First-principles data

When EuIn [P4/mmm] is calculated with DFT-r2SCAN (remark: metallic, and in good metals electrons carry most of the heat), the B/G ratio is 1.81, the compressional wave velocity is 2.99 km s⁻¹, the sound velocity v_T (shear mode) is 1.69 km s⁻¹, the mean sound velocity v_m is 1.88 km s⁻¹, the Debye temperature θ_D is 179 K and the minimum lattice thermal conductivity is 0.36 W/(m·K).